DFT results

formula	case	theory	remark	result
O on N's site with added H near the interface of Si3N4 on the polar faces of Al0.25Ga0.75N	interface 1: metal-face Al0.25Ga0.75N(0001)/Si3N4, 4.1 Å into Al0.25Ga0.75N	HISS	one site in one model; the passivant doesn't stay bonded at the defect; its depth differs with its charge; not checked against measurements	binding energy (positive if bound) relative to a free H atom (Fermi level at the VBM of Al0.25Ga0.75N) 3.20 eV; binding energy (positive if bound) relative to a free H atom (Fermi level at mid-gap of Al0.25Ga0.75N) 0.89 eV
•N≡Ga3 dangling bond with an added H, near the interface of HfO2 on GaN(0001)	1.3 Å deep in GaN, interface 2, N-face (000-1) GaN/HfO2	HSE06	one site in one model; the defect moves or rebonds away from this site; a lower structure may be missing; not checked against measurements	binding energy (positive if bound) relative to a free H atom (Fermi level at the VBM of GaN) 3.13 eV
Mg on Ga's site with added H near the interface of Al2O3 on GaN(0001)	6.2 Å deep in GaN, interface 1, Ga-face (0001) GaN/Al2O3	HSE06	one site in one model; not checked against measurements	binding energy (positive if bound) relative to a free H atom (charge 0 before and after) 3.83 eV; binding energy (positive if bound) relative to a free H atom (Fermi level at the VBM of GaN) 3.83 eV; binding energy (positive if bound) relative to a free H atom (Fermi level at mid-gap of GaN) 2.31 eV; binding energy (positive if bound) relative to a free H atom (Fermi level at the CBM of GaN) 0.71 eV
Ge on Ga's site with added H near the interface of Si3N4 on the polar faces of GaN	3.2 Å deep in GaN, interface 1, Ga-face (0001) GaN/Si3N4	HSE06	one site in one model; not checked against measurements	binding energy (positive if bound) relative to a free H atom (charge 0 before and after) 1.72 eV; binding energy (positive if bound) relative to a free H atom (Fermi level at the CBM of GaN) 1.30 eV
a Si vacancy with added H near the interface of SiO2 on 4H-SiC(11-20)	2.3 Å into the 4H-SiC from interface 1	HSE06	one site in one model; the defect moves or rebonds away from this site; not checked against measurements	binding energy (positive if bound) relative to a free H atom (charge -1 before and after) 3.85 eV
O on N's site with added H near the interface of pseudomorphic Al0.25Ga0.75N on GaN(0001)	4.2 Å deep in GaN, interface 1, Ga-face (0001) GaN/Al0.25Ga0.75N	HSE06	one site in one model; the passivant doesn't stay bonded at the defect; not checked against measurements	binding energy (positive if bound) relative to a free H atom (Fermi level at the VBM of GaN) 2.61 eV; binding energy (positive if bound) relative to a free H atom (Fermi level at mid-gap of GaN) 1.01 eV; binding energy (positive if bound) relative to a free H atom (Fermi level at the CBM of GaN) 1.18 eV
C on O's site with added H near the interface of amorphous SiO2 on amorphous InGaZnO4	1.7 Å into the amorphous InGaZnO4 from interface 1	HISS	one site in one model; includes a wider rearrangement of the stack; not checked against measurements	binding energy (positive if bound) relative to a free H atom (charge +2 before and after) 2.08 eV; binding energy (positive if bound) relative to a free H atom (charge +1 before and after) 2.89 eV
oxygen vacancy with incorporated hydrogen near the interface between amorphous HfO2 and the amorphous SiO2 beneath it	5.5 Å from interface 1 on the amorphous HfO2 side	r2SCAN	one site in one model; a lower structure may be missing; the passivant doesn't stay bonded at the defect; not checked against measurements	binding energy (positive if bound) relative to a free H atom (charge +2 before and after) 1.86 eV; binding energy (positive if bound) relative to a free H atom (Fermi level at the VBM of amorphous HfO2) 5.05 eV
a Si vacancy with added H near the interface of HfO2 on Si(001)	3.1 Å into the Si from interface 1, the upper (001) face of Si against HfO2	HISS	one site in one model; includes a wider rearrangement of the stack; the carrier is trapped on other atoms nearby; the passivant doesn't stay bonded at the defect; the defect moves or rebonds away from this site; its depth differs with its charge; not checked against measurements	binding energy (positive if bound) relative to a free H atom (charge +1 before and after) 2.77 eV
an O vacancy with added H near the interface of amorphous Al2O3 on bixbyite In2O3(001)	0.0 Å into the amorphous Al2O3 from interface 2	HSE06	one site in one model; a nearby site is lower; a lower state of another sort isn't counted; the passivant doesn't stay bonded at the defect; its depth differs with its charge; not checked against measurements	binding energy (positive if bound) relative to a free H atom (charge +1 before and after) 3.72 eV
V_O–H complex near the SiO2/polar GaN interface	N-face (000-1) GaN/a-SiO2 interface 2, 1.4 Å into the SiO2	r2SCAN	one site in one model; not checked against measurements	binding energy (positive if bound) relative to a free H atom (charge 0 before and after) 1.04 eV
V_As–H pair near the Al2O3/In0.5Ga0.5As(001) heterointerface, cation-terminated substrate	4.9 Å into In0.5Ga0.5As from interface 1 (cation-terminated top (001) face of In0.5Ga0.5As, in contact with Al2O3)	r2SCAN	one site in one model; includes a wider rearrangement of the stack; not checked against measurements	binding energy (positive if bound) relative to a free H atom (charge +1 before and after) 2.18 eV; binding energy (positive if bound) relative to a free H atom (charge 0 before and after) 2.93 eV; binding energy (positive if bound) relative to a free H atom (Fermi level at the VBM of In0.5Ga0.5As) 2.42 eV; binding energy (positive if bound) relative to a free H atom (Fermi level at mid-gap of In0.5Ga0.5As) 2.48 eV; binding energy (positive if bound) relative to a free H atom (Fermi level at the CBM of In0.5Ga0.5As) 2.58 eV
W on Ga's site with added H near the interface of amorphous Al2O3 on β-Ga2O3(-201)	7.0 Å into the β-Ga2O3 from interface 1	HISS	one site in one model; the passivant doesn't stay bonded at the defect; not checked against measurements	binding energy (positive if bound) relative to a free H atom (charge +3 before and after) 2.83 eV; binding energy (positive if bound) relative to a free H atom (Fermi level at mid-gap of β-Ga2O3) 2.40 eV
N_Si–H complex near the SiO2/Si(001) interface (model 3)	0.8 Å from interface 1 on the amorphous SiO2 side	HISS	one site in one model; includes a wider rearrangement of the stack; its rebonding leaves an atom further out short of a bond; not checked against measurements	binding energy (positive if bound) relative to a free H atom (charge 0 before and after) 3.19 eV; binding energy (positive if bound) relative to a free H atom (charge -1 before and after) 2.81 eV; binding energy (positive if bound) relative to a free H atom (Fermi level at the VBM of Si) 2.68 eV; binding energy (positive if bound) relative to a free H atom (Fermi level at mid-gap of Si) 3.19 eV; binding energy (positive if bound) relative to a free H atom (Fermi level at the CBM of Si) 3.03 eV